Formula, Space group, Method, Shear modulus [GPa], Young's modulus [GPa]
ScMgPS, Pnma, r²SCAN+rVV10, 51, 127
Be2Al6O11, P-1, r²SCAN, 159, 385
TiW2O6, P42/mnm, r²SCAN+U+rVV10, 77, 210
MoAgAsS, Pmn21, r²SCAN+rVV10, 35, 95